First-principles data

formula; space group; case; functional; remark; result
lead zirconium titanium oxide (Pb2ZrTiO6); R3m; Rh_{Zr} defect; r2SCAN with HSE06 band edges; "less sure for a partly filled d or f shell; the host's gap is unsure"; "(+/2+) double donor level above the valence band 0.69 eV; (+/2+) double donor level below the conduction band 3.19 eV; (5-/-) transition level above the valence band 2.90 eV; (5-/-) transition level below the conduction band 0.98 eV"
CH2CH2OH adsorbed on Ru(0001) precovered with trimethylenemethane at 2.9 per nm²; -; 1.02 nm² cell, tmm: trimethylenemethane; rev-vdW-DF2; -; "q_ads (Bader) -0.29 e; ΔWF on adsorption -0.27 eV; highest harmonic wavenumber of the adsorbate 3462 cm-1"
Si cluster model Si(SiH3)2(OH)-H undergoing Si-H oxidation by aqueous ClO⁻; -; microsolvated by 3 additional H2O, c(etchant) = 1 mol/L, oxidation in multiple steps; DLPNO-CCSD(T)/CBS//B3LYP-D4 plus ωB97M-V/SMD solvation; this method missed its lab check; "G(reactant complex) − G(separated reactants) at 25 °C 18.6 kJ mol⁻¹; ΔG of TS1 for Si-O bond formation at 25 °C with respect to the separate reactants 34.9 kJ mol⁻¹; ΔG of the adduct intermediate with respect to the separate reactants at 25 °C 28.7 kJ mol⁻¹; ΔG(TS2) relative to separated reactants at 25 °C, H–O forms, Si–H breaks and O–Cl breaks 65.6 kJ mol⁻¹; G_rel of the product complex (25 °C, reference: infinitely separated reactants) -406.0 kJ mol⁻¹"
amorphous oxide of In and Ga in the atomic ratio 1:2; -; O atom (bonded to 1 In and 2 Ga at 1.87 to 2.15 Å), defect-free quenched configuration #5; r2SCAN with semicore states; "such values missed their lab check; a learned potential made the glass"; C_Q (e²qQ/h) of ¹⁷O 5.52 MHz
an O vacancy near the interface of amorphous Al2O3 on monolayer MoS2; -; 6.2 Å into the amorphous Al2O3 from interface 1, total charge +1, reaction: H in the O vacancy → the vacancy + H on a nearby anion; r2SCAN+rVV10 + transition-state theory with a kT/h prefactor; "one path at one site in one model; not checked against measurements"; "log10 k_f (k_f in s⁻¹, ZPE-corrected) at 125 °C -25.2; log10 k_f (k_f in s⁻¹, ZPE-corrected) at 400 °C -9.4; log10(k_rev/s⁻¹) with zero-point energy correction at 125 °C 5.3; log10(k_rev/s⁻¹) with zero-point energy correction at 400 °C 8.6"
bare InP(110) surface; -; recoil ejection of P from the surface, cell 1.47 nm², 0 K, P lying 0.01 Å below the highest atom (3 P-In bonds to the surface) recoiling with 6.967 eV at 50° from the outward normal, azimuth random and open, single trajectory; r2SCAN molecular dynamics; -; magnetic moment from the spin density inside the P's atomic spheres at a simulation time of 127.93 fs 1.18 μB
hydroxylated (101) face of α-cristobalite SiO2 with 4.9 OH nm⁻² present as single silanols; -; band of the C-H stretch of CH bonded to two C and O (one mode per cell) at the reacting site after the step O-HfCl3* + iPrOH → O-HfCl2(OiPr)* + HCl (earlier: HfCl4 binds at O-H and loses Cl as HCl), slab model with a cell area of 1.6 nm²; rev-vdW-DF2; the product may have lower forms; average length of the stretching bonds 1.107 Å
amorphous Ga-Zn oxide (Ga:Zn = 1:1); -; "O atom (bonded to 2 Ga and 2 Zn; to 2 Ga and 1 Zn without the defect; 3.04 Å from the defect) at an O vacancy (charge 0; the missing O was bonded to 2 Ga and 1 Zn; nearest metals Ga at 1.4 Å, Zn at 1.8 Å, Ga at 2.0 Å, Zn at 3.1 Å and Zn at 3.2 Å)"; LAK on r2SCAN geometries; "such values missed their lab check; a learned potential made the glass"; C_Q (e²qQ/h) of ¹⁷O 3.14 MHz
amorphous oxide of In and Zn in the atomic ratio 1:5; -; Zn atom (bonded to 4 O at 1.95 to 2.06 Å), defect-free quenched configuration #5; LAK on r2SCAN geometries; "such values missed their lab check; a learned potential made the glass"; electric quadrupole interaction constant C_Q(⁶⁷Zn) 18.2 MHz
clean Si(001)-(2×1) apart from the reaction site; -; "reaction GeCl3* → GeCl2* + Cl* (decomposition of an adsorbed fragment; the group's Cl moves to a surface Si atom that is two bonds from its site, and its Ge atom bonds to a surface Si atom that is two bonds from its site) at the two atoms of one dimer (Si-GeCl3 and Si-Cl), 2.36 nm² simulation cell"; r2SCAN+rVV10; "not checked against measurements; the path was followed in a higher electronic state; the surface rearranged as it relaxed"; Δ_rE -1.12 eV
niobium arsenide (NbAs); I4_1md; free-standing (100) slab, 0.69 nm thick,, thickness: 4 atomic layers, adsorbate: Cl (ordered, top side only), coverage: 2.4 atoms/nm²; r²SCAN; -; "relaxed d_1,2 (top layer = 1) 1.626 Å; relaxed d_2,3 (top layer = 1) 1.816 Å; relaxed d_3,4 (top layer = 1) 1.636 Å"
intermetallic OsAl; Pm-3m; La diffusion via vacancies, starting from La_Os + V_Os, lowest-energy pair with La moved to the Al site; optB86b-vdW on r2SCAN geometries; "not checked against measurements; an upper bound; activation energies built on it missed their lab check"; "migration barrier in all three dimensions 2.91 eV; E_saddle,max (solute hops) − E_min (solute–vacancy pair) 0.96 eV"
BN; P63mc; wurtzite structure, in shear on (0001) along [2-1-10], other stresses relaxed; PBEsol; not checked against measurements; critical engineering shear strain at the stress peak 29.8 %
bare Rh(111); -; "O atom (in CO; bonded to C; one of 2 alike) of the adsorbed product of the step Co(C5H5)(CO)* → Co(C5H5)* + CO* (earlier: CoCp(CO)2 dissociates at its bond to CO), coverage 1.01 per nm²"; RPBE ΔSCF on r2SCAN+rVV10 geometries; "not checked against measurements; may be in another magnetic state; the product may have lower forms"; E_B(O 1s) plus adsorbate-free surface work function, minus E_B of O bonded to C in gaseous CoCp(CO)2 -3.48 eV
the aqueous cleavage of the Si-O bond of Si(OH)3-OH by water (helped by NH3); -; 3 further explicit waters, etchant at 1 mol/L, associative path; PBE0-D3(BJ)/SMD//B3LYP-D4; "this method missed its lab check; in ωB97M-V/SMD it lies below a neighboring minimum, so is no barrier from that side"; "ΔG‡(TS2, H transfer) measured from the separated reactants at 25 °C 47.7 kJ mol⁻¹; relative Gibbs energy of the third transition state (hydrogen transfer, 25 °C, separated reactants = 0) 47.6 kJ mol⁻¹"
Ga2O3 glass; -; reaction Ga-O + HF → Ga-F + H-O of one molecule with one Ga-O bond, single reaction site picked for a low TS: breaking bond 1.84 Å, first shell of attacked Ga 4 O, first shell of leaving O 3 Ga, angles to the bond at leaving atom 94° and 118°; transition-state theory on r2SCAN+rVV10; "not checked against measurements; a learned potential made the glass; the attacked bond doesn't fully break; no tunnelling or back reaction"; "log10(A/s⁻¹) at 25 °C (ZPE term included in A) 13.2; log10(A/s⁻¹) at 400 °C (ZPE term included in A) 12.9; log10(A/s⁻¹) at 900 °C (ZPE term included in A) 12.8"
amorphous Ga-Zn oxide (Ga:Zn = 1:2); -; "Zn atom (neighbours O at 1.89, 1.92, 2.01 and 2.04 Å; nearest metal Zn at 3.01 Å; 2.33 Å from the defect) at interstitial H (charge +1; as a hydroxyl; nearest metals Zn at 2.3 Å, Zn at 2.4 Å, Ga at 2.5 Å, Zn at 2.5 Å and Zn at 2.5 Å)"; HSE06 ΔSCF on r2SCAN geometries; "not checked against measurements; a learned potential made the glass; without the cell's charged background, about 0.2 eV higher per unit of positive charge"; Zn 2p XPS binding energy shift vs. the mean over Zn atoms in the defect-free film 0.29 eV
zinc-blende GaP; F-43m; N on P's site next to a vacancy of P, charge +3, Cs symmetry, local vibrational mode: the 3rd highest of 3; r²SCAN; -; harmonic wavenumber shift Δν for ¹⁵N-for-¹⁴N substitution at the defect's nitrogen atom -11.6 cm-1
reaction ZrCp2Cl2* + Si* → ZrCp2Cl* + SiCl* on Si-terminated ZrSi2(021) (axes c < a < b); -; -; rev-vdW-DF2; "this method missed its lab check; the barrier may be far too high, as the path may not begin at the reactant's lowest pose"; reaction barrier referenced to the separately adsorbed reactants 0.76 eV
gas-phase dissociative ionization e⁻ + Re(NMe2) → Re + NMe2⁺ (rearranged) + 2 e⁻; -; -; ωB97M-V//ωB97X-D3(BJ); not checked against measurements; minimum energy thermochemically required for the reaction at 0 K 7.93 eV
4H-SiC; -; substitutional F impurity at the C site next to a substitutional vanadium impurity at the Si site, 4H polytype, charge +2, spin 1, on the hexagonal site of C and the quasi-cubic site of Si, about C1 symmetry, nucleus: C with 3 Si at 1.85 to 1.86 Å and 1 V at 2.00 Å, 2.0 Å from the atom with the most spin; HSE06; -; "¹³C hyperfine tensor eigenvalue with the smallest absolute value -13.4 MHz; principal ¹³C hyperfine coupling constant of intermediate magnitude -14.4 MHz; ¹³C hyperfine tensor eigenvalue with the largest absolute value -14.6 MHz; core-polarization correction to the ¹³C Fermi-contact hyperfine coupling 2.15 MHz"
gas-phase ligand exchange Ru(Me-amd)2(CO)2 + BCl3 → Ru(Me-amd)Cl(CO)2 + BCl2N(C(CH3)(NCH3))(CH3); -; Me-amd: N,N'-dimethylacetamidinate; r2SCAN-D4//ωB97X-D3(BJ) (ωB97X-V for some structures); not checked against measurements; enthalpy of reaction at 298 K -24.4 kJ mol⁻¹
clean CoSi2(111) surface with Si–Co–Si trilayer termination; -; "Cl atom (bonded to Si and Co of the surface; one of 2 alike) of reacted SnCl4 (split into Cl2Sn (on Co and Si) and 2 × Cl (on Co and Si)), adsorbate coverage of 0.91 per nm²"; PBEsol ΔSCF on r2SCAN+rVV10 geometries; "its lab check passed, but had no case like this; other products may be lower"; Cl 2p3/2 core-level binding energy relative to E_F (calibrated against one experimental peak) 198.94 eV
protonolysis reaction HfCl2I2(g) + HI(g) → HfClI3(g) + HCl(g); -; -; ωB97X-D3(BJ); -; "distance between the Hf and Cl atoms of the reacting bond in the first reactant 2.31 Å; Mayer bond order in reactant 1 of the Hf–Cl bond involved in the reaction 1.19; Hirshfeld charge of Hf in the first reactant 0.52 e; r(H-I) for the reacting bond of reactant 2 1.61 Å; Mayer bond order of the reacting H-I bond in the second reactant 0.99"